When MnCrF7 (space group C2) is calculated with r2SCAN+U+rVV10 (remark: the magnetic order is undecided), the magnetic moment is 0.33 μB per atom. When ZrAs$_{2}$Se$_{5}$ (space group Pnma) is calculated with r2SCAN+rVV10, the magnetic moment is 0.00 μB per atom. We ran r2SCAN+rVV10 on Nb2VSe9 (space group P21/m) and found that its magnetic moment is 0.00 μB per atom. When MnFeNi$_{2}$B$_{2}$ (space group P$\bar{4}$2m) is calculated with GGA-PBEsol (remark: the magnetic order is undecided), the magnetic moment is 0.00 μB per atom. We ran r²SCAN on RaRhCuH$_{6}$ (space group I4/mcm) and found that its magnetic moment is 0.00 μB per atom. We ran GGA-PBEsol on K$_{3}$BaNb$_{2}$Mo$_{2}$O$_{12}$ (space group Fdd2) and found that its magnetic moment is 0.00 μB per atom. We ran r2SCAN+rVV10 on P2S5 (space group P31m) and found that its magnetic moment is 0.00 μB per atom. We ran r²SCAN on Ca4AgO5 (space group C2/m) (remark: the magnetic order is undecided) and found that its magnetic moment is 0.10 μB per atom. We ran r²SCAN on HfNb$_{4}$C$_{5}$ (space group I4/m) and found that its magnetic moment is 0.00 μB per atom. We ran r²SCAN on Zn3HfO5 (space group P21/c) and found that its magnetic moment is 0.00 μB per atom. When Cs$_{2}$NiFeO$_{4}$ (space group P222$_{1}$) is calculated with r2SCAN+U, the magnetic moment is 0.00 μB per atom. When SrCuO$_{2}$ (space group P4$_{2}$/mmc) is calculated with HSE, the magnetic moment is 0.00 μB per atom. We ran r²SCAN on W4Fe2Ge (space group Cmmm) (remark: the magnetic order is undecided) and found that its magnetic moment is 0.75 μB per atom. When MnPoO3 (space group Ibca) is calculated with r2SCAN+U, the magnetic moment is 0.00 μB per atom. When YRhZnSi (space group Pna2$_{1}$) is calculated with r²SCAN, the magnetic moment is 0.00 μB per atom. When CrP$_{2}$O$_{6}$ (space group I4/mmm) is calculated with r2SCAN+U+rVV10, the magnetic moment is 0.00 μB per atom. We ran r²SCAN on Ge$_{2}$NbO$_{6}$ (space group P$\bar{1}$) and found that its magnetic moment is 0.00 μB per atom. We ran r2SCAN+rVV10 on NaSrSb (space group P6$_{3}$/mmc) and found that its magnetic moment is 0.00 μB per atom. We ran r²SCAN on Cu$_{3}$ZnO$_{4}$ (space group P4$_{2}$/mmc) and found that its magnetic moment is 0.00 μB per atom. We ran r2SCAN+U on YMnInO$_{5}$ (space group Cm) and found that its magnetic moment is 0.00 μB per atom. We ran r²SCAN on BaB5O7N (space group Pna21) and found that its magnetic moment is 0.00 μB per atom. When Ti$_{4}$Mn$_{2}$Al (space group R$\bar{3}$m) is calculated with r²SCAN (remark: the magnetic order is undecided), the magnetic moment is 0.00 μB per atom. We ran r²SCAN on Ti$_{10}$NbW$_{2}$MoN$_{14}$ (space group P1) and found that its magnetic moment is 0.00 μB per atom. When TaFe$_{2}$Rh (space group P4/nmm) is calculated with r²SCAN (remark: the magnetic order is undecided), the magnetic moment is 1.21 μB per atom.